Computed values

Within AM05, monoclinic V3CoIr2 (C2/m, No. 12) is found to have an electronic density of states near the Fermi level (within about 0.4 eV) of 1.133 states/eV per atom.
Within r2SCAN+rVV10, Mn2RuGa3 (P4/mmm) is found to have an electronic density of states near the Fermi level (within about 0.4 eV) of 0.524 states/eV per atom, a near-E_F spin polarization of -39.67 % and a largest atomic spin magnetic moment of 3.611 μB.
Within GGA-PBEsol, monoclinic CuGe2P3 (Cm, No. 8) is found to have an electronic density of states near the Fermi level (within about 0.4 eV) of 0.115 states/eV per atom.
cubic YAg2In (Fm-3m, No. 225) was studied in HISS, where its electronic density of states near the Fermi level (within about 0.4 eV) equals 0.267 states/eV per atom.